TaNbFe4Al2 (R-3m), (11-20) surface, 10.4 Å film by optB88-vdW (remark: doubtful) -> electron work function 4.38 eV
VW2Si6 (C2/m), (010) surface, 9.0 Å film by PBEsol -> electron work function 4.36 eV
AgAl intermetallic (#187), (11-20) slab, 8.9 Å thick film by PBE+D3(BJ) -> electron work function 4.08 eV
WMoSi4 (tungsten molybdenum silicide) (#65), (100) slab, 9.1 Å thick film by PBEsol -> electron work function 4.39 eV
rock-salt TiN (001) surface, 6.3 Å thick film by PBEsol -> electron work function 2.96 eV [measured: TiN (Fm-3m): work function = 4.6 eV]
NbS2, neutral Nb-on-S antisite in a sheet, 36-atom cell by optB88-vdW (remark: doubtful) -> electron work function 5.27 eV
Re3Ni intermetallic, film with its surfaces parallel to the (0001) planes, t ≈ 9 Å, outermost Ni atoms replaced with Pt by PW91 -> electron work function 5.09 eV
ZrTiSi2 (zirconium titanium silicide) (#26), (010) slab, 5.1 Å thick film by r2SCAN -> electron work function 3.92 eV